{"formula": "CdAs2", "sg": "I4122", "xc": "r2SCAN + spin-orbit coupling", "remark": "The undoped crystal's own electrons and holes change the coefficient by 10 μV/K or more up to 10¹⁸ per cm³ at 600 K and up to 10¹⁹ at 900 K, and the second set's often at heavier doping and lower temperature too. Those values, of which some even have their sign reversed, hang on the gap, and on giving electrons and holes the same relaxation time. r2SCAN usually makes a gap too narrow. HSE06 gives these bands a gap of 0.93 eV", "Seebeck tensor component S_aa at 300 K without doping [μV/K]": -254, "Seebeck tensor component S_aa at 600 K without doping [μV/K]": -219, "Seebeck tensor component S_aa at 900 K without doping [μV/K]": -178, "intrinsic Seebeck coefficient along the c axis at 300 K [μV/K]": -567, "intrinsic Seebeck coefficient along the c axis at 600 K [μV/K]": -349, "intrinsic Seebeck coefficient along the c axis at 900 K [μV/K]": -260}